{"compound": "Ru6Ge2Si", "space_group": "P-6", "method": "MACE-MPA-0 (machine-learned potential)", "stiffness matrix element C44 [GPa]": 104.9, "ν (Hill average)": 0.355, "polycrystalline longitudinal elastic wave velocity vl [km/s]": 5.609, "polycrystalline shear wave velocity [km/s]": 2.659, "θD from the mean sound velocity [K]": 366.5}
{"compound": "Na2SrPbCl6", "space_group": "R3", "method": "GGA-PBEsol", "volume per atom [Å^3/atom]": 28.2}
{"compound": "LaIr2B2N", "space_group": "I4/mmm", "system": "+0.8% strain applied along the [001] axis", "method": "r²SCAN", "computed bandgap energy [eV]": 0.00}
{"compound": "In4GaP4As", "space_group": "I-4m2", "system": "at p = 1 GPa", "method": "GFN1-xTB (tight binding)", "volume per atom [Å^3/atom]": 25.4}
{"compound": "Ba2AlAsO6", "space_group": "Fm-3m", "method": "GW (G0W0@HSE06)", "computed minimum direct band gap [eV]": 3.257}
{"compound": "KLiS", "space_group": "P6_3/mmc", "method": "TPSS", "computed minimum direct band gap [eV]": 2.964}
{"compound": "ordered Mg0.2Zn0.8Se", "space_group": "R-3m", "method": "GGA-PBEsol", "volume per atom [Å^3/atom]": 18.7}
{"compound": "PdPtAgS3", "space_group": "C2/m", "method": "r2SCAN+SOC", "enthalpy of formation [eV/atom]": -0.39}